zinc blende Si0.5Ge0.5 (No. 216), boron on the germanium site next to a silicon vacancy (B_{Ge}–V_{Si}), an ordered alloy, in its lowest form at each charge
functional: HSE06 hybrid DFT
remark: not checked against measurements
change in formation energy at a hydrostatic volume change of -1.5% (charge 0): -198 meV
change in formation energy at a hydrostatic volume change of +1.5% (charge 0): 171 meV
change in formation energy at -2% biaxial strain in the (001) plane in the most favourable orientation (charge 0): -561 meV
change in formation energy at +2% biaxial strain in the (001) plane in the most favourable orientation (charge 0): 177 meV
change in formation energy at -1% strain under uniaxial stress along [110] in the most favourable orientation (charge 0): -210 meV
change in formation energy at +1% strain under uniaxial stress along [110] in the most favourable orientation (charge 0): 11 meV

rearranged form of amorphous Si3N4 with NH2 and NH, after replacing 1.7 NH2 per nm² by F, reaction NH2(surface) + 1/2 F2(g) → F(surface) + 1/2 N2(g) + H2(g), 1.16 nm² cell
functional: r²SCAN+rVV10
remark: not checked against measurements; its edge-sharing tetrahedra may be unusually reactive; one patch of a glass that a learned potential made
mean reaction energy (from zero up to this coverage): -2.85 eV

diamond cubic Si (Fd-3m), Nb on Si's site, charge +1, Nb relaxed off the site, no free-carrier scattering, 1e20 defects/cm³
functional: PBEsol (partly with r²SCAN force constants) + T-matrix and Boltzmann transport
remark: the same calculation in r2SCAN missed its lab check on dopants that give free carriers; from a small supercell, whose images affect the defect strongly
lattice thermal conductivity at 300 K (free paths limited by boundaries to 20 nm): 9.79 W/(m K)
lattice thermal conductivity at 300 K (free paths limited by boundaries to 100 nm): 16.0 W/(m K)
lattice thermal conductivity at 300 K (free paths limited by boundaries to 1000 nm): 25.0 W/(m K)

bare, unpassivated (110) InP, surface In atom (bonded to 3 P, and to O of the adsorbate; 0.5 Å below the adsorbate-free surface's top heavy atom) beside intact adsorbed acetylacetone (enol), coverage 0.68 per nm²
functional: PBEsol ΔSCF on r²SCAN+rVV10 geometries
remark: its lab check passed, but had no case like this
core-level In 3d5/2 binding-energy shift (relative to the substrate's own line): 0.15 eV